CuZnAl4 [I422], Ag substituting for Cu, 1 in 4 | DFT (PBE) | lattice parameter a: 6.215 Å | c-axis length: 4.990 Å | average nearest-neighbor distance at the 10-coordinate dopant site: 2.709 Å | ΔV_atom/V_atom: 2.405 %
Al5GaSb6 [Pm], point defect Mg_Al (site 2 of 5), 1/10 substitution | DFT (PBEsol) | lattice parameter a: 7.543 Å | cell parameter along the b axis: 4.359 Å | c-axis length: 10.77 Å | average nearest-neighbor distance at the 4-coordinate dopant site: 2.755 Å | ΔV_atom/V_atom: 0.954 %